First-principles data

PBEsol gives an isolated Pd adatom at the A-type step (square microfacet) of Ag(111) (remark: the same calculation in r2SCAN+rVV10 missed its lab check on metal adatoms) a ΔE$_{ads}$ at the bottom of the step, from the free atom (negative for exothermic adsorption) of -3.859 eV.
RPBE gives a single zinc adatom at the B-type step edge, with its triangular microfacet, on aluminum (111) (remark: the same calculation in r2SCAN+rVV10 missed its lab check on metal adatoms) a ΔE$_{ads}$ at the bottom of the step, from the free atom (negative for exothermic adsorption) of -0.761 eV.